Computed values

Task: estimate the DFT-HSE06 result for Li on Al's site in luzonite Ga3AlAs4 (P-43m) (an ordered alloy).
Answer: nearest-neighbour Li–As distance, charge state -1 2.41 Å and lithium displacement from the lattice site in the -1 charge state 0.05 Å